DFT-PBEsol gives the band of the antisymmetric deformation of CH3 bonded to N (8 modes per cell) at the reacting site after the step Si-H* + HfCp(NMe2)3 → Si-Hf(C5H5)(NMe2)2* + HNMe2 on Si(100)-(2×1) with the dangling bond of each dimer atom saturated by H (1.2 nm² cell) (remark: the product may have lower forms) an intensity-weighted harmonic frequency ΣI_iω_i/ΣI_i of 1407 cm-1.

DFT-PBEsol predicts that the band of the torsion of OH bonded to Si (mixed with the bend of HfH bonded to five C, N and O; the lower in wavenumber of 2 such; one mode per cell) at the reacting site after the step O-Hf(C5H5)(NMe2)2* → O-HfH(C5H5)(NMe2)* + MeN=CH2 (earlier: HfCp(NMe2)3 binds at O-H and loses NMe2 as HNMe2) on (101)-oriented alpha-cristobalite SiO₂ with 4.9 Q3 Si-OH surface sites per nm² (1.6 nm² cell) (remark: such values missed their lab check in r2SCAN+rVV10; the product may have lower forms; less sure, as it couples to atoms that were held) has an ω_harm of 481 cm-1.